Computed values

With r2SCAN+rVV10, we obtain for Fm-3m Pt(111) on C2/m NbAs2(001), fit 2 a shortest distance across of 2.52 Å and a contact potential of 1.85 eV.

With r2SCAN+rVV10, we obtain for a film of trigonal PtSe2(0001) on hexagonal Nb3S4(10-10) a work of separation of 1.05 J/m², a shortest distance across of 2.58 Å and a contact potential of 1.40 eV.